Calculated properties

SnSiC$_{2}$ in P3m1 by DFT (PBEsol) => average volume per atom 13.1 A^3/atom
ScSnSe2I in I-4m2, +3% uniaxial strain along [001] by revPBE => average volume per atom 35.8 A^3/atom